Cu2ZnMnS4 (I-42m), at T = 300 K; DFT-r2SCAN; phonon frequency at which cumulative κ_lat reaches 50% of the total 43 cm⁻¹; phonon frequency at which cumulative κ_lat reaches 90% of the total 79 cm⁻¹
TiGeO4 (I-4m2), at T = 300 K; DFT-r2SCAN; phonon frequency at which cumulative κ_lat reaches 50% of the total 99 cm⁻¹; phonon frequency at which cumulative κ_lat reaches 90% of the total 293 cm⁻¹
Gd3AlCrS7 (P1), at T = 300 K; DFT-r2SCAN; phonon frequency at which cumulative κ_lat reaches 50% of the total 35 cm⁻¹; phonon frequency at which cumulative κ_lat reaches 90% of the total 75 cm⁻¹
RuIn3 (P4_2/mnm), at T = 600 K; DFT-r2SCAN; phonon frequency at which cumulative κ_lat reaches 50% of the total 38 cm⁻¹; phonon frequency at which cumulative κ_lat reaches 90% of the total 135 cm⁻¹
Pr3WO6(BO3) (P63), at 300 K; DFT-r2SCAN; phonon frequency at which cumulative κ_lat reaches 50% of the total 46 cm⁻¹; phonon frequency at which cumulative κ_lat reaches 90% of the total 133 cm⁻¹
CaHgO2 (R-3m), at T = 300 K; DFT-r2SCAN; phonon frequency at which cumulative κ_lat reaches 50% of the total 59 cm⁻¹; phonon frequency at which cumulative κ_lat reaches 90% of the total 191 cm⁻¹
YNbN2 (P6_3/mmc), at T = 300 K; DFT-r2SCAN; phonon frequency at which cumulative κ_lat reaches 50% of the total 169 cm⁻¹; phonon frequency at which cumulative κ_lat reaches 90% of the total 215 cm⁻¹
double perovskite Sr2TmSbO6, at T = 300 K; DFT-r2SCAN; phonon frequency at which cumulative κ_lat reaches 50% of the total 59 cm⁻¹; phonon frequency at which cumulative κ_lat reaches 90% of the total 170 cm⁻¹
GdBiO4 (P2_1/c), at T = 600 K; DFT-r2SCAN; phonon frequency at which cumulative κ_lat reaches 50% of the total 50 cm⁻¹; phonon frequency at which cumulative κ_lat reaches 90% of the total 211 cm⁻¹
ordered CdTe0.875Se0.125 (F-43m), at T = 300 K; r2SCAN+rVV10; phonon frequency at which cumulative κ_lat reaches 50% of the total 23 cm⁻¹; phonon frequency at which cumulative κ_lat reaches 90% of the total 52 cm⁻¹
YBi2O4Cl (P4/mmm), at T = 300 K; DFT-r2SCAN; phonon frequency at which cumulative κ_lat reaches 50% of the total 65 cm⁻¹; phonon frequency at which cumulative κ_lat reaches 90% of the total 297 cm⁻¹
In2Te2S (Imm2), at T = 600 K; r2SCAN+rVV10; phonon frequency at which cumulative κ_lat reaches 50% of the total 30 cm⁻¹; phonon frequency at which cumulative κ_lat reaches 90% of the total 59 cm⁻¹
BiCu3S4 (Pmn2_1), at T = 300 K; DFT-r2SCAN; phonon frequency at which cumulative κ_lat reaches 50% of the total 36 cm⁻¹; phonon frequency at which cumulative κ_lat reaches 90% of the total 120 cm⁻¹
Rb2GeSi3O9 (P6_3/m), at T = 300 K; DFT-r2SCAN; phonon frequency at which cumulative κ_lat reaches 50% of the total 66 cm⁻¹; phonon frequency at which cumulative κ_lat reaches 90% of the total 309 cm⁻¹
Ba2Mg2CuP3 (P6_3/mmc), at T = 600 K; DFT-r2SCAN; phonon frequency at which cumulative κ_lat reaches 50% of the total 70 cm⁻¹; phonon frequency at which cumulative κ_lat reaches 90% of the total 209 cm⁻¹
strontium metasilicate (SrSiO3) (Pna2_1), at T = 600 K; DFT-r2SCAN; phonon frequency at which cumulative κ_lat reaches 50% of the total 52 cm⁻¹; phonon frequency at which cumulative κ_lat reaches 90% of the total 474 cm⁻¹
molybdenum dioxide (MoO2) (R3m), at T = 600 K; r2SCAN+U+rVV10; phonon frequency at which cumulative κ_lat reaches 50% of the total 117 cm⁻¹; phonon frequency at which cumulative κ_lat reaches 90% of the total 279 cm⁻¹
ordered Mg0.5Hg0.5SiAs2 (I-4), at T = 600 K; DFT-r2SCAN; phonon frequency at which cumulative κ_lat reaches 50% of the total 31 cm⁻¹; phonon frequency at which cumulative κ_lat reaches 90% of the total 127 cm⁻¹
Sr4CrMoO8 (C2/m), at T = 600 K; r2SCAN+U; phonon frequency at which cumulative κ_lat reaches 50% of the total 70 cm⁻¹; phonon frequency at which cumulative κ_lat reaches 90% of the total 380 cm⁻¹
RhF3 (R-3c), at 600 K; DFT-r2SCAN; phonon frequency at which cumulative κ_lat reaches 50% of the total 81 cm⁻¹; phonon frequency at which cumulative κ_lat reaches 90% of the total 165 cm⁻¹
ordered Mg0.25Cd0.75Te (Amm2), at T = 300 K; r2SCAN+rVV10; phonon frequency at which cumulative κ_lat reaches 50% of the total 23 cm⁻¹; phonon frequency at which cumulative κ_lat reaches 90% of the total 55 cm⁻¹
Nb2NiSe2S4 (C2/m), at T = 300 K; r2SCAN+rVV10; phonon frequency at which cumulative κ_lat reaches 50% of the total 55 cm⁻¹; phonon frequency at which cumulative κ_lat reaches 90% of the total 159 cm⁻¹
Nd3GaO6 (Cmc2_1), at T = 600 K; DFT-r2SCAN; phonon frequency at which cumulative κ_lat reaches 50% of the total 50 cm⁻¹; phonon frequency at which cumulative κ_lat reaches 90% of the total 144 cm⁻¹
CsBiO2 (C2/c), at T = 300 K; DFT-r2SCAN; phonon frequency at which cumulative κ_lat reaches 50% of the total 32 cm⁻¹; phonon frequency at which cumulative κ_lat reaches 90% of the total 298 cm⁻¹